Computed values

* α-cristobalite SiO2(101) with 4.9 single silanols per nm², etch step (*NH)2(*O)SiF + HF(g) + NH3(g) → (*NH)2SiF2 + *OH + NH3(g) (HF breaking the Si-O back bond, with NH3 as the proton's relay; NH in place of two of the site's O neighbours), 1.63 nm² cell: RPBE//r2SCAN+rVV10 (remark: not checked against measurements; a proton is already shared or passed in the adsorbed state) simultaneous adsorption energy of both reactant molecules (below zero when bound) -0.94 eV